Calculated properties

fluorinated anatase TiO2(101) (10.3 F nm⁻²), ligand transfer F* + SiCl2(CH3)2 → Cl* + SiFCl(CH3)2, which hands Cl to a top Ti atom (originally bonded to 4 O and 2 F), 1.16 nm² cell | HSE06-D3(BJ)//r2SCAN+rVV10 (remark: not checked against measurements; includes a rearrangement after desorption) | desorption energy of the gaseous product: -0.39 eV
dimer-reconstructed Si(100)-(2×1) surface with each dimer atom capped by one F, etch step (*Si)2(*SiF)Si• + Cl2(g) → (*Si)2(*SiF)SiCl + Cl(g) (the dangling bond taking Cl from Cl2), 1.18 nm² cell | r2SCAN+rVV10 (remark: not checked against measurements; other bonds change too; the path was followed in a higher electronic state) | desorption energy of the gaseous product: 1.90 eV
hydroxylated α-Al2O3(0001), with 15.3 bridging OH per nm², reaction O-H* + Mo(NtBu)2(NMe2)2 → O-Mo(NtBu)2(NMe2)* + HNMe2 (first ligand exchange), 1.37 nm² cell | HSE06-D3(BJ)//r2SCAN+rVV10 (remark: not checked against measurements; includes a rearrangement after desorption; other bonds change too) | desorption energy of the gaseous product: -0.96 eV
hydroxylated monoclinic HfO2(-111) with 2.3 terminal and 2.3 bridging OH/nm², reaction O-Hf(C5H5)(NMe2)2* + H2O → O-Hf(C5H5)(NMe2)(OH)* + HNMe2 (co-reactant's ligand exchange; following O-H* + HfCp(NMe2)3 → O-Hf(C5H5)(NMe2)2* + HNMe2; the grafted Hf is bonded to two O of the surface), 1.31 nm² cell | ωB97M-V//r2SCAN+rVV10 (remark: not checked against measurements; includes a rearrangement after desorption) | desorption energy of the gaseous product: -0.99 eV
a-SiO2, surface OH number density = 4.1 per nm², etch step (*O)3Si(OH) + SF4(g) → (*O)3SiF + SF3(OH)(g) (SF4 replacing OH), at a site where one Si atom starts bonded to O at 1.59, O at 1.61, O at 1.64, O at 1.65 Å, 1.45 nm² cell | HSE06-D3(BJ)//r2SCAN+rVV10 (remark: not checked against measurements; a better way to the gas may need less; one patch of a glass that a learned potential made; one site of one small amorphous model; the surface is metastable, as it has a lower form) | desorption energy of the gaseous product: 0.23 eV
β-Si3N4(0001) terminated with 6.0 NH2 and 6.0 NH groups per nm², reaction N-H* + Ti(NMe2)4 → N-Ti(NMe2)3* + HNMe2 (first ligand exchange), 1.50 nm² cell | r2SCAN+rVV10 (remark: not checked against measurements; includes a rearrangement after desorption) | desorption energy of the gaseous product: -0.16 eV
fluorine-passivated β-Ga2O3(010) with 11.6 fluorine atoms per nm², ligand transfer F* + SiCl4 → Cl* + SiFCl3, which hands Cl to a top Ga atom (originally bonded to 3 F and 2 O), 1.37 nm² cell | HSE06-D3(BJ)//r2SCAN+rVV10 (remark: not checked against measurements; includes a rearrangement after desorption; the ligand ends on another atom; the surface is metastable, as it has a lower form) | desorption energy of the gaseous product: -0.04 eV
hydroxylated tetragonal SrTiO3(001), SrO-ended, with 3.3 OH that bridge two Sr and 3.3 lattice OH per nm², etch step *Sr + *OH + HF(g) → *Sr-F + H2O(g) (HF turning OH into H2O, with its F going to Sr), 1.21 nm² cell | HSE06-D3(BJ)//r2SCAN+rVV10 (remark: not checked against measurements; a better way to the gas may need less; the surface is metastable, as it has a lower form) | desorption energy of the gaseous product: 1.33 eV
dimer-reconstructed Ge(100)-(2×1) surface with each dimer atom capped by one Cl, etch step (*Ge)GeCl3 + Cl(g) → *Ge• + GeCl4(g) (Cl• breaking the last Ge-Ge back bond; once the site has reacted with 2 Cl2), 1.28 nm² cell | r2SCAN+rVV10 (remark: not checked against measurements; includes the strain of a crowded layer) | desorption energy of the gaseous product: 0.34 eV
(0001) surface of LaF3, ligand transfer F* + Si(CH3)4 → CH3* + SiF(CH3)3, which hands CH3 to a top La atom (originally bonded to 9 F), 1.33 nm² cell | r2SCAN+rVV10 (remark: not checked against measurements; includes a rearrangement after desorption; other bonds change too) | desorption energy of the gaseous product: 0.04 eV
non-crystalline InGaZnO4 with 6.9 surface OH per nm², reaction O-H* + Ta(NtBu)(NEt2)3 → O-Ta(NtBu)(NEt2)2* + HNEt2 (first ligand exchange), 1.16 nm² cell | rev-vdW-DF2//r2SCAN+rVV10 (remark: not checked against measurements; includes a rearrangement after desorption; one patch of a glass that a learned potential made) | desorption energy of the gaseous product: -0.07 eV
GaN(0001), with three Cl for every four top Ga atoms, etch step *GaCl + *N + HF(g) + HF(g) → *GaCl-F + *N-H + HF(g) (HF splitting its H-F bond over GaCl and N, with a second HF as the proton's relay), at a site where one N atom starts bonded to Ga at 1.93, Ga at 1.94, Ga at 1.95, Ga at 1.98 Å, 1.05 nm² cell | r2SCAN+rVV10 (remark: not checked against measurements; a better way to the gas may need less; other bonds change too; the polar slab has an unscreened field; the product isn't quite the equation's) | desorption energy of the gaseous product: 0.21 eV
chlorine-terminated Si(001)-2×1 surface, reaction Ge2H6(g) + Cl* → GeH3* + GeH3Cl(g) (exchange with a surface group; the two bonds swap partners) at a surface Ge atom next to Si, 2.36 nm² cell | r2SCAN+rVV10 (remark: not checked against measurements; includes a rearrangement after desorption) | desorption energy of the gaseous product: -0.08 eV
AlN(0001), with NH2 on three in four of the top Al atoms and NH3 on the rest, etch step *Al + *NH2 + HF(g) → *Al-F + NH3(g) (HF turning NH2 into NH3), 1.00 nm² cell | r2SCAN+rVV10 (remark: not checked against measurements; includes a rearrangement after desorption; the polar slab has an unscreened field) | desorption energy of the gaseous product: -1.13 eV
bare IrO2(110) surface, etch step *Ir + *OH + HCl(g) → *Ir-Cl + H2O(g) (HCl turning OH into H2O; once the site has reacted with 1 HCl), 1.20 nm² cell | r2SCAN+rVV10 (remark: not checked against measurements; a better way to the gas may need less) | desorption energy of the gaseous product: 2.72 eV
NiAl(110) with 1.1 F per nm² on its terrace, etch step *AlF2 + *F → AlF3(g) (the Al is an adatom, and takes F from the terrace), 0.92 nm² cell | RPBE//r2SCAN+rVV10 (remark: not checked against measurements) | desorption energy of the gaseous product: 0.66 eV | desorption energy of the gaseous product (from its lowest adsorbed form found): 1.15 eV
Al(111) whose terrace holds 5.4 Cl atoms per nm², etch step *AlCl + *Cl → AlCl2(g) (the Al is an adatom, and takes Cl from the terrace), 1.10 nm² cell | rev-vdW-DF2//r2SCAN+rVV10 (remark: not checked against measurements; the open-shell product is less sure) | desorption energy of the gaseous product: 2.16 eV
Ir(111) whose terrace holds 8.8 F atoms per nm², etch step *IrF4 + *F → IrF5(g) (the Ir is an adatom, and takes F from the terrace), 1.02 nm² cell | r2SCAN+rVV10 (remark: not checked against measurements; its electronic state is in doubt; the open-shell product is less sure) | desorption energy of the gaseous product: 3.60 eV
Ru(0001) with 4.0 Cl per nm² on its terrace, etch step *RuO + *Cl → RuOCl(g) (the Ru is an adatom, and takes Cl from the terrace), 1.01 nm² cell | r2SCAN+rVV10 (remark: not checked against measurements; a structure isn't fully relaxed; the open-shell product is less sure; the product is barely a minimum) | desorption energy of the gaseous product: 4.75 eV
Rh(111) whose terrace holds 6.0 Cl atoms per nm², etch step *RhCl + *Cl → RhCl2(g) (the Rh is an adatom, and takes Cl from the terrace), 0.99 nm² cell | r2SCAN+rVV10 (remark: not checked against measurements; its electronic state is in doubt; other bonds change too; r2SCAN+rVV10's magnetism here may be an artefact; the open-shell product is less sure) | desorption energy of the gaseous product: 3.21 eV